Computed values

Calculations on the reaction Si-O + NH3 → Si-NH2 + H-O of one molecule with one Si-O bond in standard-density a-SiO2 network prepared by the bond-switch technique (attack on the Si of an SiO4 unit at one 1.63 Å bond chosen for a low saddle point, leaving O shared by 2 Si with a bridging angle of 133°) with PBE0-D3(BJ) on r²SCAN+rVV10 geometries (remark: barely checked against measurements; the glass is a bond-switching model; probably about 0.2 eV too low, to judge by coupled cluster on molecules) yield a barrier height ΔE‡ relative to the infinitely separated molecule and glass of 0.57 eV.